| Compound | Space group | Case | Method | Remark | Result |
|---|---|---|---|---|---|
| (100) Pd13Ni2 surface | P-1 | 9.3 Å thin film | v2-sregTM | - | E_vac − EF 4.90 eV |
| IrAl3 | P63/mmc | substitutional Co impurity at the Ir site (CoIr), 12.5% Co doping | r2SCAN meta-GGA | - | cell length a 4.251 Å; unit-cell edge length c 7.725 Å; ⟨d⟩ from the doped site to its 11 NNs 2.609 Å; ΔV/V (per-atom volumes) -1.165 % |
| (100) Ni3Fe surface | P4/nmm | 6.1 Å thin film | SOGGA | - | calculated electronic band gap 0.00 eV |
| palladium silicide | P-62m | substitutional Al impurity at the Pd site (AlPd) (11-fold site), 8.33% Al doping | r2SCAN meta-GGA | - | cell length a 6.792 Å; unit-cell edge length c 3.212 Å; ⟨d⟩ from the doped site to its 11 NNs 2.716 Å; ΔV/V (per-atom volumes) 0.252 % |
| ordered Ge0.4375Si0.5625 | Cm | neutral missing Si atom (VSi) (site 4 of 9), in the germanium-rich limit, using a cell of 48 atoms | optB86b-vdW | doubtful: it includes the strain energy of another functional's geometry | formation energy 3.17 eV |
| Ru2TaVO8 | Imm2 | - | r2SCAN meta-GGA | - | enthalpy of formation -2.05 eV atom⁻¹ |
| ordered Hg0.125Zn0.875S | P3m1 | neutral Hg on the Zn site (HgZn) (site 4 of 7), periodic cell with 48 atoms | DFT-LDA | - | calculated maximum bandgap in the neighbourhood of the Fermi energy 0.819 eV; calculated E_gap (HOMO-LUMO) 0.819 eV |
| Mn2GeBr6 | C2/m | - | r²SCAN+rVV10 | - | mean interlayer spacing ⟨d⟩ 6.275 Å |
| (100) V5Mo7 surface | C2/m | 12.9 Å thin film | r2SCAN meta-GGA | - | surface energy σ 3.01 J/m^2 |
| (10-10) Sr2Mg6Sn3 surface | P-62m | 22.4 Å thin film | r²SCAN+rVV10 | doubtful: it includes the strain energy of another functional's geometry | surface energy σ 0.72 J/m^2 |
| ordered CuAlSTe0.25Se0.75 | Pm | - | PET-MAD-S 1.6 (machine-learned potential) | - | cell volume per atom 20.6 A^3/atom |
| SrAu2AgGe | - | (010) film, about 9 Å thick ({100} on the underlying tetragonal axes), with Sn for the outermost Ge | DFT (PBEsol) | - | calculated electronic band gap 0.00 eV |
| half-Heusler TiIrAs | F-43m | (110) surface, 10.4 Å film | vdW-DF3-opt1 | - | E_vac − EF 4.43 eV |
| (11-20) NaInSe2 surface | R-3m | 9.9 Å thin film | r2SCAN meta-GGA | - | mean nearest-neighbour (NN) spacing 2.710 Å; slab thickness between the outermost nuclei 8.270 Å; shortest nearest-neighbor distance 2.571 Å |
| MgRh3B | Amm2 | neutral B interstitial, 30-atom cell, from the pure elements | r2SCAN meta-GGA | - | formation energy -0.08 eV |
| BaCaZnBi2 | Cmc21 | substitutional Sn impurity at the Bi site (SnBi) (8-fold site), 1 out of 12 | r²SCAN+SOC | doubtful: it includes the strain energy of another functional's geometry | ΔE_sub 0.56 eV |
| Mg2Pd | I41/amd | neutral missing Mg atom (VMg) (6-fold site), in the magnesium-rich limit, using a cell of 48 atoms | PET-OMAD-S (machine-learned potential) | - | formation energy 1.67 eV |
| (010) Cd2HgSeTe2 surface | Cm | 4.5 Å thin film | HSE06 hybrid DFT | - | IP 5.84 eV |
| IrRh3 | Pm-3m | (111) surface, 10.9 Å film | DFT-LDA | doubtful: it includes the strain energy of another functional's geometry | surface energy σ 2.72 J/m^2 |
| Ga2AlPSb2 | I-4m2 | substitutional Se impurity at the Sb site (SeSb), 1 out of 10 | HSE06 hybrid DFT | - | calculated maximum bandgap in the neighbourhood of the Fermi energy 1.147 eV; calculated E_gap (HOMO-LUMO) 0.000 eV |
| Cs2UI6 | Fm-3m | - | PET-OMat-S (machine-learned potential) | - | enthalpy of formation -1.37 eV atom⁻¹ |
| (110) CaMgYZn surface | P4mm | 10.1 Å thin film | HSE12s | doubtful: it includes the strain energy of another functional's geometry | surface energy σ 0.78 J/m^2 |
| (110) AgIn4 surface | I4/mmm | 7.0 Å thin film | DFT-LDA | doubtful | DOS within ~0.2 eV of EF 0.463 states/eV per atom |
| Mo4Cr3 | Cmmm | - | r²SCAN+SOC | - | DOS within ~0.4 eV of EF 0.886 states/eV per atom |
| ScBiTe3 | R3m | 2D form, 1-layer slab | PET-OMAD-S+D3(BJ) (machine-learned potential) | - | cleavage energy Ecl 0.82 J/m^2 |
| Ag2TlAsS4 | I222 | (010) surface, 6.8 Å film | DFT (PBEsol) | - | IP 5.31 eV |
| (110) Ba3LaAg4 surface | P4/mmm | 11.1 Å thin film | DFT (PBEsol) | - | surface energy σ 0.54 J/m^2 |
| Ba4RhAu | P4/mmm | - | r2SCAN meta-GGA | - | cell volume per atom 38.6 A^3/atom |
| (010) Y2NiGe surface | P21/m | 4.1 Å thin film | r²SCAN+rVV10 | - | surface energy σ 1.47 J/m^2 |
| La3AuS6 | P-1 | (110) surface, 14.2 Å film | HISS+SOC | doubtful: the cells may differ in a second way, such as a distortion that only some of them made, so their differences needn't come from the stated change | conduction band minimum below the vacuum level 4.44 eV |
| Ti2PtPdIn2 | P-6m2 | - | r2SCAN meta-GGA | - | DOS within ~0.4 eV of EF 0.698 states/eV per atom |
| ordered SnS0.2Te0.8 | C2/m | neutral missing Sn atom (VSn) (site 3 of 3), 30-atom supercell, elemental reference states | r2SCAN meta-GGA | doubtful: the cells may differ in a second way, such as a distortion that only some of them made, so their differences needn't come from the stated change | formation energy 0.29 eV |